Calculations on triclinic C$_2$HNBr$_3$ (space group P$\bar{1}$, no. 2) with r²SCAN+D4 yield a computed band gap of 2.47 eV.

Calculations on tetragonal Ca$_2$AuBi (space group P4/mmm, no. 123) with PBE yield a volume per atom of 27.5 A^3/atom.